{"compound": "Zr5SnGe2", "space_group": "Fmmm, #69", "method": "OFR2", "density of states within about 0.4 eV of the Fermi level [states/eV per atom]": 0.969}
{"compound": "Zr5TiC6", "space_group": "P-1, #2", "system": "F dopant on a C site (FC) (next to 6 Zr), 1-in-18 replacement", "method": "r²SCAN", "density of states within about 0.4 eV of the Fermi level [states/eV per atom]": 0.173}
{"compound": "TlSe-type In0.5Ga0.5Se", "system": "neutral In vacancy (VIn), 32-atom supercell", "method": "PBEsol", "remark": "doubtful: a reported test of magnetic order or of stability may not show what is said of it", "density of states within about 0.4 eV of the Fermi level [states/eV per atom]": 0.221}
{"compound": "Ti3GaC", "space_group": "Cmmm, #65", "system": "neutral Ga self-interstitial (Ga_{i}), 30-atom supercell", "method": "r2SCAN+D3(BJ)-ATM", "remark": "doubtful: the average over energy may be far from the value at the Fermi level itself, and can even change the other way", "density of states within about 0.4 eV of the Fermi level [states/eV per atom]": 0.599}
{"compound": "AgSn5Sb4", "space_group": "Fmmm", "system": "Al substituting for Sn (next to 1 Ag and 5 Sb), 1 in 15", "method": "BEEF-vdW", "density of states within about 0.4 eV of the Fermi level [states/eV per atom]": 0.489}
{"compound": "TiV3C2P2", "space_group": "P3m1", "system": "neutral P vacancy (next to 3 Ti and 3 V), 32-atom cell", "method": "r²SCAN", "density of states within about 0.4 eV of the Fermi level [states/eV per atom]": 0.467}
{"compound": "Hf4CN3", "space_group": "C2/m", "system": "neutral Hf vacancy (site 4 of 4), 48-atom cell", "method": "vdW-DF3-opt1", "density of states within about 0.4 eV of the Fermi level [states/eV per atom]": 0.237}
{"compound": "Nb4W3", "space_group": "P1, #1", "system": "neutral antisite W on the Nb sublattice (WNb) (site 2 of 4), 35-atom supercell", "method": "BEEF-vdW", "density of states within about 0.4 eV of the Fermi level [states/eV per atom]": 0.790}